Relaxed structures from a DFT study of these cases:
- MoCl5 adsorbed on a full inhibitor layer of ethanol (bound by EtOH + OH* → C2H5O* + H2O; 3.4 per nm²) on amorphous WO3 with 4.1 OH per nm² (a model of tungsten's native oxide)
- the reaction MoCl5 → MoCl4* + Cl* at a full inhibitor layer of ethanol (bound by EtOH + OH* → C2H5O* + H2O; 3.4 per nm²) on amorphous WO3 with 4.1 OH per nm² (a model of tungsten's native oxide)
- the reaction O-H* + MoCl5 → O-MoCl4* + HCl at a full inhibitor layer of ethanol (bound by EtOH + OH* → C2H5O* + H2O; 3.4 per nm²) on amorphous WO3 with 4.1 OH per nm² (a model of tungsten's native oxide)
- the reaction [C2H5O]* + MoCl5 → Cl* + [C2H5O]MoCl4 at a full inhibitor layer of ethanol (bound by EtOH + OH* → C2H5O* + H2O; 3.4 per nm²) on amorphous WO3 with 4.1 OH per nm² (a model of tungsten's native oxide)
- MoCl5 adsorbed on a full inhibitor layer of ethanol (bound by EtOH + OH* → C2H5O* + H2O; 3.4 per nm²), less one molecule per cell, on amorphous WO3 with 4.1 OH per nm² (a model of tungsten's native oxide)
- the reaction MoCl5 → MoCl4* + Cl* at a full inhibitor layer of ethanol (bound by EtOH + OH* → C2H5O* + H2O; 3.4 per nm²), less one molecule per cell, on amorphous WO3 with 4.1 OH per nm² (a model of tungsten's native oxide)
- the reaction O-H* + MoCl5 → O-MoCl4* + HCl at a full inhibitor layer of ethanol (bound by EtOH + OH* → C2H5O* + H2O; 3.4 per nm²), less one molecule per cell, on amorphous WO3 with 4.1 OH per nm² (a model of tungsten's native oxide)
- the reaction [C2H5O]* + MoCl5 → Cl* + [C2H5O]MoCl4 at a full inhibitor layer of ethanol (bound by EtOH + OH* → C2H5O* + H2O; 3.4 per nm²), less one molecule per cell, on amorphous WO3 with 4.1 OH per nm² (a model of tungsten's native oxide)

They can include metastable forms and reference structures, such as a clean host or a free molecule. Learned potentials proposed many of the starting structures, and made any amorphous part.

A slab (C10Cl5H26MoO75W24, net moment 1 μB), relaxed in r2SCAN+rVV10 with the first 41 atoms held:
141
Lattice="13 0 0 -6.5 11.2583 0 0 0 30" pbc="T T F"
O 9.265 6.312 6
O 4.03 7.802 6.834
O 5.083 1.396 6.901
O 6.802 7.093 6.995
W 8.525 6.497 7.505
O 9.619 2.319 7.848
W 5.19 7.299 7.954
O -4.59 11.031 8.09
O 8.461 4.839 8.161
O -3.351 7.589 8.39
W 5.209 1.922 8.495
O -0.436 8.037 8.541
O 4.078 3.421 8.591
O 6.772 2.964 8.651
O 0 2.267 8.779
O 4.562 5.848 8.786
O 1.914 5.646 9.039
W 8.707 3.062 9.056
O 5.324 8.605 9.173
O 6.236 0.538 9.312
O -2.498 9.727 9.434
O 3.776 1.086 9.534
O 7.17 6.813 9.628
W -1.751 8.041 9.59
W 3.143 4.679 9.686
W -3.952 10.958 9.659
O -5.116 9.355 10.006
O -2.032 6.262 10.066
O 8.383 1.628 10.191
O 9.856 3.882 10.182
O 2.038 3.284 10.321
W 0.402 2.379 10.408
O 1.269 0.734 10.642
W 6.707 8.163 10.662
O -0.513 4.042 10.75
W 7.045 0.512 11.014
O 11.819 1.503 11.228
O 2.555 7.682 11.188
O 1.342 10.29 11.179
O 3.686 5.254 11.291
O -0.996 8.367 11.286
O 5.687 9.819 11.296
W -1.931 4.937 11.447
O 5.278 7.286 11.625
O 5.357 0.156 11.732
O -3.495 10.353 11.742
O 9.222 5.742 11.968
O 7.743 7.92 12.225
W 5.12 11.224 12.194
W 3.582 7.037 12.364
O 7.203 1.654 12.524
O -0.996 6.098 12.46
O 3.173 1.624 12.641
O 3.467 10.967 12.664
O 10.591 3.762 12.787
W 3.872 0.103 12.925
O 0.604 2.829 12.856
W -0.697 8.128 13.185
W 8.76 6.781 13.327
O 1.036 8.678 13.266
O -2.713 7.682 13.383
O 2.294 6.046 13.457
O 3.614 8.43 13.57
O -1.357 9.656 13.686
O 6.107 11.229 13.652
O 4.581 5.811 14.006
O 7.189 5.926 13.96
O 5.227 0.894 14.233
O 1.429 11.255 14.343
W 6.763 1.825 14.377
O 6.101 3.459 14.364
W 2.354 9.737 14.383
O -3.853 10.717 14.41
O 8.612 2.802 14.45
W 0.694 3.237 14.538
O 9.593 5.429 14.566
O 10.907 1.76 14.738
O 2.573 3.498 14.701
W 10.122 3.68 14.712
O -0.938 4.043 14.807
O -0.545 7.278 14.887
O -4.613 8.182 15.017
W 3.041 5.311 15.052
O 3.974 10.414 15.285
W 6.062 5.411 15.358
H 0.444 5.79 15.385
O 0.434 1.753 15.478
O 1.075 5.051 15.545
W 11.759 0.438 15.603
O 1.733 9.031 15.793
W -4.522 9.763 15.781
H -2.213 6.904 16.033
H -1.682 8.602 15.966
O 6.846 10.418 15.988
O 4.422 4.61 16.094
C -1.342 7.567 16.054
O 7.022 1.606 16.191
O 2.955 6.706 16.238
O 5.98 6.884 16.212
H 8.726 0.56 16.644
O 10.169 3.668 16.565
O 7.186 4.571 16.558
Cl -2.842 10.716 17.055
O 11.477 0.801 17.24
C 7.909 1.07 17.16
H -0.951 3.959 17.312
C -0.54 7.399 17.321
H 0.323 8.063 17.315
H -0.195 6.371 17.447
H 4.512 8.495 17.467
H 0.275 10.537 17.506
C -1.988 4.114 17.628
O -4.768 8.736 17.594
H 8.338 1.916 17.704
H -2.158 5.191 17.735
C 3.142 6.853 17.656
H 2.838 8.988 17.803
C 7.515 4.951 17.9
H 3.892 6.105 17.94
H 8.578 4.764 18.022
H 7.332 6.023 17.993
C 3.603 8.244 18.013
C 7.169 0.122 18.075
H 2.193 6.601 18.136
H -1.178 7.643 18.173
H 6.341 0.625 18.576
H 10.886 2.323 18.817
H 6.844 3.095 18.776
H 5.628 4.379 18.765
H 1.356 10.998 18.833
C 10.722 3.393 18.923
C 6.691 4.168 18.892
H 3.835 8.265 19.079
H 9.704 3.576 19.267
Mo -4.886 8.744 19.338
Cl 6.659 10.535 19.483
H -1.6 3.777 19.688
Cl -3.442 6.925 19.75
H 6.983 4.462 19.901
Cl 6.448 7.46 20.237
Cl -3.391 9.992 20.516

A slab (C10Cl5H26MoO75W24, net moment 1 μB), relaxed in r2SCAN+rVV10 with the first 41 atoms held:
141
Lattice="13 0 0 -6.5 11.2583 0 0 0 30" pbc="T T F"
O 9.265 6.312 6
O 4.03 7.802 6.834
O 5.083 1.396 6.901
O 6.802 7.093 6.995
W 8.525 6.497 7.505
O 9.619 2.319 7.848
W 5.19 7.299 7.954
O -4.59 11.031 8.09
O 8.461 4.839 8.161
O -3.351 7.589 8.39
W 5.209 1.922 8.495
O -0.436 8.037 8.541
O 4.078 3.421 8.591
O 6.772 2.964 8.651
O 0 2.267 8.779
O 4.562 5.848 8.786
O 1.914 5.646 9.039
W 8.707 3.062 9.056
O 5.324 8.605 9.173
O 6.236 0.538 9.312
O -2.498 9.727 9.434
O 3.776 1.086 9.534
O 7.17 6.813 9.628
W -1.751 8.041 9.59
W 3.143 4.679 9.686
W -3.952 10.958 9.659
O -5.116 9.355 10.006
O -2.032 6.262 10.066
O 8.383 1.628 10.191
O 9.856 3.882 10.182
O 2.038 3.284 10.321
W 0.402 2.379 10.408
O 1.269 0.734 10.642
W 6.707 8.163 10.662
O -0.513 4.042 10.75
W 7.045 0.512 11.014
O 11.819 1.503 11.228
O 2.555 7.682 11.188
O 1.342 10.29 11.179
O 3.686 5.254 11.291
O -0.996 8.367 11.286
O 5.686 9.819 11.299
W -1.931 4.937 11.447
O 5.279 7.284 11.623
O 5.356 0.156 11.731
O -3.496 10.352 11.743
O 9.22 5.743 11.967
O 7.74 7.917 12.225
W 5.118 11.225 12.195
W 3.583 7.039 12.364
O 7.205 1.651 12.524
O -0.997 6.097 12.461
O 3.174 1.627 12.634
O 3.465 10.97 12.668
O 10.585 3.76 12.78
W 3.871 0.107 12.923
O 0.607 2.824 12.854
W -0.694 8.131 13.184
W 8.762 6.78 13.33
O 1.038 8.682 13.261
O -2.712 7.682 13.384
O 2.303 6.046 13.459
O 3.618 8.436 13.564
O -1.357 9.657 13.684
O 6.104 11.234 13.652
O 4.591 5.826 14.028
O 7.195 5.933 13.984
O 5.224 0.893 14.232
O 6.093 3.459 14.345
W 6.757 1.829 14.375
W 2.357 9.742 14.378
O -3.852 10.727 14.415
O 1.427 11.256 14.351
O 8.608 2.799 14.454
W 0.695 3.241 14.535
O 9.597 5.427 14.561
O 10.904 1.764 14.743
O 2.574 3.502 14.701
W 10.121 3.675 14.707
O -0.938 4.047 14.793
O -0.539 7.284 14.888
O -4.614 8.191 15.014
W 3.045 5.313 15.059
O 3.974 10.418 15.285
W 6.068 5.408 15.378
H 0.446 5.798 15.38
O 0.428 1.761 15.481
O 1.074 5.056 15.543
W 11.757 0.441 15.608
O 1.741 9.023 15.784
W -4.526 9.769 15.781
H -1.699 8.606 15.944
H -2.208 6.904 16.029
C -1.346 7.578 16.048
O 6.843 10.427 15.989
O 4.42 4.606 16.101
O 7.005 1.616 16.192
O 2.952 6.705 16.246
O 6.003 6.859 16.267
O 7.167 4.505 16.55
O 10.173 3.689 16.56
H 8.743 0.635 16.661
Cl -2.849 10.698 17.07
O 11.467 0.802 17.244
C 7.886 1.083 17.169
H -0.997 4.33 17.201
C -0.551 7.438 17.323
H 0.298 8.118 17.319
H 0.312 10.498 17.405
H -0.187 6.42 17.463
H 4.497 8.502 17.475
C -2.023 4.28 17.581
O -4.797 8.733 17.589
H -2.392 5.303 17.715
C 3.128 6.86 17.665
H 8.255 1.925 17.762
H 2.821 8.995 17.801
C 7.441 4.719 17.939
C 7.164 0.067 18.022
H 3.877 6.116 17.958
C 3.586 8.253 18.018
H 8.431 4.308 18.123
H 7.465 5.797 18.112
H 2.176 6.609 18.14
H -1.203 7.677 18.167
H 6.309 0.515 18.53
H 6.311 2.988 18.552
H 5.42 4.511 18.661
H 11.281 2.496 18.752
C 6.397 4.047 18.798
H 1.349 10.932 18.776
C 10.916 3.513 18.879
H 3.815 8.279 19.084
H 9.905 3.483 19.285
Mo -4.966 8.685 19.324
Cl 6.515 10.419 19.499
H -1.456 4.027 19.61
Cl -3.478 6.904 19.74
H 6.682 4.15 19.846
Cl 6.392 7.319 20.155
Cl -3.514 9.97 20.517

A slab (C8ClH21O74W24), relaxed in r2SCAN+rVV10 with the first 41 atoms held:
128
Lattice="13 0 0 -6.5 11.2583 0 0 0 30" pbc="T T F"
O 9.265 6.312 6
O 4.03 7.802 6.834
O 5.083 1.396 6.901
O 6.802 7.093 6.995
W 8.525 6.497 7.505
O 9.619 2.319 7.848
W 5.19 7.299 7.954
O -4.59 11.031 8.09
O 8.461 4.839 8.161
O -3.351 7.589 8.39
W 5.209 1.922 8.495
O -0.436 8.037 8.541
O 4.078 3.421 8.591
O 6.772 2.964 8.651
O 0 2.267 8.779
O 4.562 5.848 8.786
O 1.914 5.646 9.039
W 8.707 3.062 9.056
O 5.324 8.605 9.173
O 6.236 0.538 9.312
O -2.498 9.727 9.434
O 3.776 1.086 9.534
O 7.17 6.813 9.628
W -1.751 8.041 9.59
W 3.143 4.679 9.686
W -3.952 10.958 9.659
O -5.116 9.355 10.006
O -2.032 6.262 10.066
O 8.383 1.628 10.191
O 9.856 3.882 10.182
O 2.038 3.284 10.321
W 0.402 2.379 10.408
O 1.269 0.734 10.642
W 6.707 8.163 10.662
O -0.513 4.042 10.75
W 7.045 0.512 11.014
O 11.819 1.503 11.228
O 2.555 7.682 11.188
O 1.342 10.29 11.179
O 3.686 5.254 11.291
O -0.996 8.367 11.286
O 5.666 9.83 11.276
W -1.918 4.96 11.448
O 5.274 7.302 11.641
O 5.363 0.211 11.731
O -3.496 10.397 11.766
O 9.264 5.738 11.976
O 7.769 7.893 12.187
W 5.126 11.226 12.2
O -0.983 6.11 12.449
W 3.578 7.04 12.375
O 7.265 1.66 12.529
O 3.196 1.691 12.629
O 3.464 10.986 12.697
O 0.53 2.574 12.797
O 10.644 3.755 12.811
W 3.876 0.163 12.931
W -0.684 8.186 13.196
W 8.782 6.792 13.335
O 1.06 8.754 13.269
O -2.688 7.694 13.39
O 3.639 8.481 13.54
O 2.275 6.154 13.558
O -1.356 9.726 13.637
O 6.13 11.148 13.64
O 7.205 5.899 13.918
O 4.565 5.811 14.001
O 5.261 0.968 14.216
O 6.176 3.505 14.339
W 2.388 9.794 14.333
O 7.922 0.016 14.367
W 6.802 1.86 14.366
O 2.385 3.709 14.372
O 8.718 2.786 14.524
W 0.669 3.06 14.456
O -3.716 10.874 14.497
O 9.629 5.414 14.557
O 11.138 1.843 14.697
W 10.218 3.686 14.699
O -0.715 4.168 14.737
O -0.526 7.404 14.863
O 8.258 8.135 14.869
W 3.019 5.372 15.116
W 6.073 5.456 15.317
O 3.969 10.514 15.263
O 0.575 1.599 15.496
W -4.632 9.759 15.595
W 11.821 0.429 15.658
H -2.324 7.457 15.84
O 1.847 9.052 15.8
C -1.293 7.155 16.036
O 4.424 4.637 16.054
O 2.921 6.873 16.115
O 5.966 6.945 16.136
H 2.38 7.734 16.108
O 6.707 10.342 16.082
O 7.015 1.638 16.188
H -1.266 6.078 16.194
O 10.374 3.708 16.551
O 7.183 4.63 16.558
Cl 1.384 4.568 16.779
H 8.367 0.257 16.872
H -0.676 8.974 17.008
O -3.721 9.577 17.022
C 7.93 1.211 17.18
H 8.731 1.955 17.228
C -0.727 7.905 17.218
O 11.429 0.85 17.259
H -0.852 3.185 17.415
H 9.38 5.888 17.393
H 8.036 7.035 17.534
H 0.267 7.543 17.476
C -1.717 3.808 17.645
H -1.377 4.844 17.708
C 7.501 4.982 17.909
C 8.479 6.134 17.954
H -1.393 7.759 18.071
H 6.439 0.309 18.445
H 7.914 4.082 18.367
H 6.568 5.235 18.421
C 7.216 1.072 18.505
H 6.751 2.014 18.798
H 10.296 2.347 18.881
C 10.654 3.372 18.946
H 8.753 6.344 18.99
H 9.84 4.033 19.241
H 7.931 0.779 19.275
H -1.581 3.412 19.723

A molecule (C2Cl4H5MoO, net moment 1 μB), relaxed in r2SCAN+rVV10:
13
C2Cl4H5MoO
C 1.099 1.895 -0.519
C 0.855 0.414 -0.351
O -0.419 0.187 0.22
H 0.341 2.336 -1.167
H 2.078 2.06 -0.97
H 1.071 2.403 0.444
H 0.9 -0.116 -1.312
H 1.604 -0.049 0.307
Mo -1.292 -1.452 0.58
Cl -2.997 -0.234 1.385
Cl -1.2 -1.977 -1.596
Cl 0.405 -2.054 1.914
Cl -2.447 -3.414 1.066

A slab (C8Cl5H22MoO75W24, net moment 1 μB), relaxed in r2SCAN+rVV10 with the first 41 atoms held:
135
Lattice="13 0 0 -6.5 11.2583 0 0 0 30" pbc="T T F"
O 9.265 6.312 6
O 4.03 7.802 6.834
O 5.083 1.396 6.901
O 6.802 7.093 6.995
W 8.525 6.497 7.505
O 9.619 2.319 7.848
W 5.19 7.299 7.954
O -4.59 11.031 8.09
O 8.461 4.839 8.161
O -3.351 7.589 8.39
W 5.209 1.922 8.495
O -0.436 8.037 8.541
O 4.078 3.421 8.591
O 6.772 2.964 8.651
O 0 2.267 8.779
O 4.562 5.848 8.786
O 1.914 5.646 9.039
W 8.707 3.062 9.056
O 5.324 8.605 9.173
O 6.236 0.538 9.312
O -2.498 9.727 9.434
O 3.776 1.086 9.534
O 7.17 6.813 9.628
W -1.751 8.041 9.59
W 3.143 4.679 9.686
W -3.952 10.958 9.659
O -5.116 9.355 10.006
O -2.032 6.262 10.066
O 8.383 1.628 10.191
O 9.856 3.882 10.182
O 2.038 3.284 10.321
W 0.402 2.379 10.408
O 1.269 0.734 10.642
W 6.707 8.163 10.662
O -0.513 4.042 10.75
W 7.045 0.512 11.014
O 11.819 1.503 11.228
O 2.555 7.682 11.188
O 1.342 10.29 11.179
O 3.686 5.254 11.291
O -0.996 8.367 11.286
O 5.692 9.826 11.356
W -1.935 4.937 11.461
O 5.271 7.289 11.629
O 5.366 0.169 11.746
O -3.502 10.387 11.789
O 9.245 5.728 11.971
O 7.745 7.877 12.187
W 5.085 11.243 12.207
W 3.583 7.051 12.37
O 7.234 1.657 12.505
O -0.984 6.102 12.464
O 3.209 1.661 12.681
O 3.43 11.012 12.667
O 10.631 3.768 12.811
O 0.596 2.855 12.884
W 3.888 0.129 12.961
W -0.702 8.123 13.18
W 8.764 6.772 13.342
O 1.044 8.692 13.283
O -2.704 7.682 13.364
O 2.32 6.049 13.472
O 3.616 8.46 13.57
O 12.506 0.05 13.717
O -1.341 9.658 13.673
O 4.598 5.826 14.045
O 7.198 5.878 13.963
O 5.307 0.898 14.239
W 6.799 1.884 14.332
O 8.634 2.816 14.343
O 6.081 3.477 14.302
O 7.928 0.009 14.423
W 2.32 9.729 14.406
W 0.691 3.223 14.574
O 9.622 5.441 14.558
O -3.645 10.824 14.564
O 2.573 3.487 14.75
W 10.125 3.685 14.755
O -0.953 4.002 14.882
O -0.551 7.299 14.893
O 8.272 8.116 14.855
O 10.848 1.778 15.022
W 3.036 5.301 15.073
W 6.058 5.461 15.378
H 0.428 5.795 15.374
O 3.948 10.427 15.363
O 0.42 1.708 15.452
O 1.062 5.056 15.522
W -4.594 9.706 15.643
W 11.779 0.377 15.669
O 1.731 9.007 15.82
H -2.267 7.113 16.006
H -1.543 8.731 15.995
O 6.721 10.305 15.973
O 4.43 4.629 16.11
C -1.324 7.663 16.058
O 7.047 1.836 16.213
O 6.051 6.938 16.223
O 2.919 6.679 16.275
H 7.172 3.509 16.541
H -0.315 10.557 16.48
O 9.892 3.851 16.573
O 7.118 4.495 16.553
H 8.347 0.436 16.975
H 9.291 5.707 17.13
O -3.748 9.424 17.093
C 7.392 0.9 17.239
C -0.569 7.358 17.327
O 11.745 0.704 17.397
H -0.322 6.297 17.411
H 0.351 7.939 17.368
C -0.2 11.128 17.401
H 5.347 0.341 17.648
C 9.873 4.883 17.558
H 4.421 8.438 17.563
H -2.096 5.207 17.699
C 3.086 6.766 17.701
H 2.744 8.892 17.932
H 3.845 6.021 17.962
Cl 1.845 1.046 18.09
C 3.522 8.151 18.108
H 7.541 1.481 18.153
H 2.137 6.477 18.159
H -1.198 7.628 18.178
H 0.066 10.438 18.204
Cl -0.388 3.262 18.567
H 8.233 4.127 18.73
C 9.28 4.397 18.855
Mo -0.219 1.035 19.219
H 9.838 3.545 19.24
H 3.759 8.14 19.173
Cl 6.394 10.018 19.289
H 9.337 5.205 19.588
Cl 10.667 1.124 20.159
Cl 0.77 1.398 21.21

A slab (C8Cl5H22MoO75W24, net moment 1 μB), relaxed in r2SCAN+rVV10 with the first 41 atoms held:
135
Lattice="13 0 0 -6.5 11.2583 0 0 0 30" pbc="T T F"
O 9.265 6.312 6
O 4.03 7.802 6.834
O 5.083 1.396 6.901
O 6.802 7.093 6.995
W 8.525 6.497 7.505
O 9.619 2.319 7.848
W 5.19 7.299 7.954
O -4.59 11.031 8.09
O 8.461 4.839 8.161
O -3.351 7.589 8.39
W 5.209 1.922 8.495
O -0.436 8.037 8.541
O 4.078 3.421 8.591
O 6.772 2.964 8.651
O 0 2.267 8.779
O 4.562 5.848 8.786
O 1.914 5.646 9.039
W 8.707 3.062 9.056
O 5.324 8.605 9.173
O 6.236 0.538 9.312
O -2.498 9.727 9.434
O 3.776 1.086 9.534
O 7.17 6.813 9.628
W -1.751 8.041 9.59
W 3.143 4.679 9.686
W -3.952 10.958 9.659
O -5.116 9.355 10.006
O -2.032 6.262 10.066
O 8.383 1.628 10.191
O 9.856 3.882 10.182
O 2.038 3.284 10.321
W 0.402 2.379 10.408
O 1.269 0.734 10.642
W 6.707 8.163 10.662
O -0.513 4.042 10.75
W 7.045 0.512 11.014
O 11.819 1.503 11.228
O 2.555 7.682 11.188
O 1.342 10.29 11.179
O 3.686 5.254 11.291
O -0.996 8.367 11.286
O 5.685 9.82 11.312
W -1.928 4.943 11.448
O 5.271 7.286 11.627
O 5.359 0.158 11.742
O -3.512 10.375 11.797
O 9.229 5.727 11.973
O 7.735 7.884 12.206
W 5.107 11.228 12.203
W 3.582 7.044 12.366
O 7.204 1.663 12.503
O -0.995 6.107 12.461
O 3.212 1.654 12.665
O 3.453 10.972 12.682
O 10.635 3.76 12.785
O 0.6 2.837 12.893
W 3.891 0.123 12.951
W -0.706 8.13 13.189
W 8.755 6.763 13.34
O 1.026 8.684 13.267
O -2.732 7.688 13.39
O 2.336 6.02 13.469
O 3.598 8.435 13.575
O -1.36 9.661 13.687
O 6.092 11.243 13.657
O 7.198 5.898 14.006
O 4.617 5.816 14.067
O 5.283 0.897 14.253
W 6.785 1.872 14.342
O 8.612 2.826 14.333
O 6.083 3.474 14.343
O 7.909 0.009 14.399
W 2.337 9.743 14.4
W 0.69 3.222 14.579
O 9.62 5.426 14.558
O -3.692 10.838 14.569
O 10.893 1.755 14.728
W 10.126 3.666 14.695
O 2.578 3.474 14.76
O -0.945 4.019 14.873
O -0.567 7.285 14.888
O 8.257 8.156 14.922
W 3.056 5.288 15.074
O 3.931 10.425 15.319
W 6.071 5.456 15.428
H 0.444 5.79 15.362
O 0.417 1.732 15.513
O 1.074 5.05 15.521
W 11.719 0.443 15.652
W -4.647 9.758 15.653
O 1.719 8.997 15.79
H -2.284 7.024 15.993
O 6.707 10.38 15.989
O 4.441 4.616 16.135
C -1.345 7.579 16.069
H -1.568 8.65 16.065
O 7.078 1.822 16.212
O 2.924 6.669 16.27
O 6.032 6.932 16.268
O 10.017 3.627 16.53
H -0.215 10.545 16.524
H 7.26 3.535 16.561
O 7.177 4.516 16.588
H 8.485 0.467 16.864
C 7.537 0.896 17.201
O -3.832 9.608 17.193
O 11.401 0.866 17.268
H -0.331 6.14 17.321
C -0.574 7.203 17.308
H 0.345 7.784 17.371
C -0.01 11.097 17.442
H 4.323 8.489 17.549
H -1.33 3.85 17.698
C 10.607 4.114 17.726
H -2.488 5.204 17.708
C 3.075 6.758 17.697
H 5.563 0.282 17.806
H 2.633 8.86 17.948
H 3.863 6.044 17.962
H 7.732 1.48 18.104
H 2.135 6.43 18.149
C 3.449 8.159 18.108
H -1.187 7.422 18.184
H 0.348 10.39 18.193
Cl -4.123 7.238 18.805
H 10.03 2.44 18.938
C 9.917 3.523 18.929
H 8.858 3.788 18.925
Cl 6.553 9.515 19.016
Cl 2.437 0.47 19.141
H 3.708 8.151 19.169
Mo -4.165 9.46 19.389
H 10.365 3.929 19.838
Cl -1.874 9.405 19.778
Cl -4.535 9.256 21.595

A slab (C8Cl5H22MoO75W24, net moment 1 μB), relaxed in r2SCAN+rVV10 with the first 41 atoms held:
135
Lattice="13 0 0 -6.5 11.2583 0 0 0 30" pbc="T T F"
O 9.265 6.312 6
O 4.03 7.802 6.834
O 5.083 1.396 6.901
O 6.802 7.093 6.995
W 8.525 6.497 7.505
O 9.619 2.319 7.848
W 5.19 7.299 7.954
O -4.59 11.031 8.09
O 8.461 4.839 8.161
O -3.351 7.589 8.39
W 5.209 1.922 8.495
O -0.436 8.037 8.541
O 4.078 3.421 8.591
O 6.772 2.964 8.651
O 0 2.267 8.779
O 4.562 5.848 8.786
O 1.914 5.646 9.039
W 8.707 3.062 9.056
O 5.324 8.605 9.173
O 6.236 0.538 9.312
O -2.498 9.727 9.434
O 3.776 1.086 9.534
O 7.17 6.813 9.628
W -1.751 8.041 9.59
W 3.143 4.679 9.686
W -3.952 10.958 9.659
O -5.116 9.355 10.006
O -2.032 6.262 10.066
O 8.383 1.628 10.191
O 9.856 3.882 10.182
O 2.038 3.284 10.321
W 0.402 2.379 10.408
O 1.269 0.734 10.642
W 6.707 8.163 10.662
O -0.513 4.042 10.75
W 7.045 0.512 11.014
O 11.819 1.503 11.228
O 2.555 7.682 11.188
O 1.342 10.29 11.179
O 3.686 5.254 11.291
O -0.996 8.367 11.286
O 5.693 9.826 11.355
W -1.935 4.937 11.46
O 5.271 7.29 11.629
O 5.366 0.17 11.746
O -3.504 10.389 11.791
O 9.245 5.728 11.974
O 7.745 7.876 12.187
W 5.086 11.243 12.206
W 3.583 7.051 12.369
O 7.232 1.657 12.504
O -0.984 6.103 12.463
O 3.211 1.661 12.686
O 3.43 11.011 12.665
O 10.631 3.767 12.809
O 0.598 2.852 12.878
W 3.889 0.128 12.963
W -0.703 8.121 13.18
W 8.762 6.773 13.343
O 1.044 8.689 13.283
O -2.706 7.682 13.366
O 2.322 6.048 13.471
O 3.617 8.459 13.571
O 12.505 0.047 13.718
O -1.34 9.658 13.67
O 4.6 5.824 14.047
O 7.2 5.875 13.966
O 5.312 0.894 14.241
W 6.803 1.881 14.334
O 8.635 2.82 14.338
O 6.082 3.474 14.308
O 7.93 0.007 14.417
W 2.319 9.725 14.405
W 0.693 3.223 14.568
O 9.622 5.443 14.56
O -3.64 10.825 14.567
O 2.575 3.486 14.747
W 10.126 3.688 14.753
O -0.951 4.002 14.875
O -0.553 7.298 14.894
O 8.268 8.121 14.85
O 10.847 1.778 15.02
W 3.037 5.299 15.073
O 0.419 1.708 15.445
W 6.06 5.456 15.38
H 0.429 5.793 15.376
O 3.948 10.427 15.364
O 1.063 5.054 15.522
W -4.595 9.708 15.644
W 11.778 0.378 15.667
O 1.731 9.009 15.822
H -2.27 7.107 16.005
H -1.557 8.729 15.987
O 6.721 10.307 15.975
O 4.429 4.626 16.112
C -1.332 7.663 16.056
O 7.061 1.827 16.214
O 6.055 6.932 16.225
O 2.919 6.679 16.274
H 7.178 3.504 16.546
H -0.343 10.57 16.5
O 9.898 3.848 16.572
O 7.119 4.49 16.558
H 8.36 0.41 16.949
H 9.273 5.692 17.145
O -3.75 9.417 17.093
C 7.417 0.887 17.233
C -0.577 7.367 17.328
O 11.748 0.709 17.395
H -0.326 6.308 17.417
H 0.34 7.952 17.368
C -0.19 11.137 17.42
C 9.87 4.874 17.564
H 4.438 8.417 17.57
H 5.374 0.37 17.691
H -2.103 5.213 17.702
C 3.081 6.762 17.7
H 2.765 8.891 17.934
H 3.829 6.006 17.965
Cl 1.88 1.038 18.052
H 7.595 1.468 18.142
C 3.533 8.141 18.112
H 2.126 6.485 18.155
H -1.21 7.639 18.176
H 0.081 10.439 18.214
Cl -0.355 3.262 18.509
H 8.254 4.066 18.735
C 9.293 4.368 18.86
Mo -0.178 1.053 19.197
H 9.875 3.53 19.241
H 3.766 8.124 19.178
Cl 6.407 10.038 19.28
H 9.327 5.172 19.597
Cl 10.738 1.16 20.197
Cl 0.863 1.431 21.161
